compound  case  theory  remark  result
Si2Cl6 adsorbed on hydroxylated monoclinic HfO2(-111), with 2.3 terminal OH, 2.3 bridging OH and 2.3 H2O per nm²  coverage 0.76 per nm², intact  r2SCAN+rVV10  at best metastable, as a reacted form is lower in r2SCAN+rVV10; a bond of the surface opens  adsorbate net charge from Bader analysis 0.05 e; adsorbate-induced shift of the vacuum level 1.09 eV
monoclinic (P21/c) Hf0.5Zr0.5O2 with Ge on 3.12% of the cation sites and Ce on 3.12% of the cation sites  stress-free, one quasi-random Hf15Zr15GeCeO64 cell  PBEsol  not checked against measurements  energy relative to the polar o-phase (Pca2_1) -45.9 meV per formula unit
α-cristobalite SiO2(101) with 4.9 single silanols per nm²  band of the Hf-O stretch of O bonded to Hf and Mg (one mode per cell) at the reacting site after the step Mg-O-H* + Hf(NMe2)4 → Mg-O-Hf(NMe2)3* + HNMe2 (earlier: MgCp2 binds at O-H and loses Cp as CpH, then H2O replaces the grafted group's Cp with OH, releasing CpH), 1.6 nm² cell  rev-vdW-DF2  such values missed their lab check in r2SCAN+rVV10; the product may have lower forms  ω_harm 726 cm-1
amorphous In-Zn mixed oxide with a molar In-to-Zn ratio of 5:1  O atom (bonded to 3 In; 3.11 Å from the defect) at an O vacancy holding two H (charge 0; as two H on metals; the missing O was bonded to 2 In and 1 Zn; nearest metals Zn at 1.9 Å, In at 2.2 Å, In at 2.4 Å, Zn at 3.2 Å and In at 3.4 Å)  r2SCAN  not checked against measurements; a learned potential made the glass; the structure isn't a minimum in HSE06; with the core hole its sign may differ  O 1s binding energy shift without final-state effects, relative to the O average in the defect-free film -0.40 eV; initial-state ΔBE(O 1s) vs. the same atom without the defect -0.02 eV
amorphous In-Ga-Zn-O (In:Ga:Zn = 2:3:1)  Ga atom (bonded to 5 O; 3.98 Å from the defect) at interstitial H (charge -1; as H on metal; nearest metals Ga at 1.7 Å, Zn at 1.8 Å, Ga at 2.7 Å, Ga at 3.1 Å and In at 3.2 Å)  r2SCAN  not checked against measurements; a learned potential made the glass; usually not the lowest form at this charge; without the cell's charged background, about 0.2 eV higher per unit of positive charge; with the core hole its sign may differ  Ga 1s binding energy shift without final-state effects, relative to the Ga average in the defect-free film -0.44 eV; initial-state ΔBE(Ga 1s) vs. the same atom without the defect 0.05 eV
aqueous Si-H bond oxidation of Si(OH)3-H by H2O2 (with NH3)  stepwise oxidation mechanism, with 3 additional explicit waters, etchant as a preformed complex at 1 M  LC-ωPBE-D3(BJ)/SMD//B3LYP-D4  this method missed its lab check  effective activation Gibbs energy at 25 °C (maximum rise above the lowest preceding minimum, reactants included) 107.1 kJ/mol; log10 k (Eyring, per bond, k in s⁻¹, 25 °C, 1 M preassociated etchant) -6.0
amorphous Ga-Zn mixed oxide with a molar Ga-to-Zn ratio of 1:1  O atom (bonded to 2 Ga and 1 Zn at 1.84 to 1.95 Å), sample 5, generated by quenching, no defect introduced  r2SCAN with semicore states  such values missed their lab check; a learned potential made the glass  ¹⁷O NMR quadrupolar coupling parameter C_Q 6.52 MHz
amorphous In-Zn mixed oxide with a molar In-to-Zn ratio of 1:3  O atom (bonded to 1 In and 3 Zn; 3.37 Å from the defect) at an O vacancy holding one H (charge +1; as H on metal; the missing O was bonded to 1 In and 3 Zn; nearest metals Zn at 1.8 Å, Zn at 2.0 Å, In at 2.4 Å, Zn at 2.5 Å and Zn at 3.0 Å)  LAK on r2SCAN geometries  such values missed their lab check; a learned potential made the glass  ¹⁷O NMR quadrupolar coupling parameter C_Q 1.62 MHz